WCo2Ni (space group I4/mmm, #139) was studied in EAM (force field) (remark: doubtful: it relaxed to a cell whose proportions differ from the given one's by over 8%), where its stiffness matrix element C11 equals 171.2 GPa, its stiffness matrix element C12 equals 285.8 GPa, its stiffness matrix element C13 equals 178.0 GPa, its stiffness matrix element C33 equals 264.6 GPa and its stiffness matrix element C44 equals 95.38 GPa.